compound	symmetry	case	theory	result
rhombohedral In5P2BiSb2	No. 160	-	SevenNet-0 (machine-learned potential)	bulk modulus 37 GPa
tetragonal Mg2Pt9Ru	No. 123	-	r²SCAN+SOC	energy of formation -0.38 eV/atom
trigonal Cd7BeS6Se2	No. 156	-	hybrid DFT (HSE06)	lattice constant a 4.120 Å; lattice constant c 27.14 Å; density 4.771 g/cm³; mean distance to the nearest neighbour 2.485 Å; shortest distance from Cd to its first shell of neighbours 2.535 Å; longest distance from Cd to its first shell of neighbours 2.648 Å
trigonal ordered ZnS0.625Se0.25Te0.125	No. 156	biaxially strained by -1.5% in the (0001) plane	hybrid DFT (HSE06)	onset of strong absorption (10 per μm) 3.967 eV; reflectance at 589 nm 18.75 %; refractive index at 589 nm 2.528; extinction coefficient at 589 nm 0.009; refractive index at 193 nm 3.062; extinction coefficient at 193 nm 1.778
rhombohedral Ru2Co4Ag	No. 160	with the lattice vectors of Ru2Co4Cu	DFT (r2SCAN)	net moment 1.19 μB/atom
trigonal SrCd2Sb2	No. 164	with the lattice vectors of SrCd2As2	DFT (r2SCAN)	mean distance to the nearest neighbour 2.842 Å; mean distance from the Sb site to its 7 nearest neighbours 2.946 Å
Ca2Cd3Cu2	C2/m	-	DFT (PBEsol)	energy of formation -0.22 eV/atom
tetragonal Ga3NAs2	No. 119	biaxially strained by -0.8% in the (001) plane	DFT (PBEsol)	energy relative to the unstrained cell 1.098 meV/atom; mean in-plane stress, positive in tension -1.197 GPa